DFT results

Calculations on rhombohedral aluminum carbide (R-3m) with WC (remark: doubtful: it includes the strain energy of another functional's geometry) yield a formation energy per atom of -0.11 eV/atom. Experiment gives Al4C3 (R-3m) a formation enthalpy of -0.307 eV/atom (rhombohedral).
With DFT (LDA), we obtain for a GaB2N2As(010) slab (Cm) (4.5 Å thick) an average nearest-neighbour interatomic distance of 1.651 Å, a film thickness (nucleus to nucleus) of 3.826 Å and a minimum atomic pair distance r_min of 1.424 Å.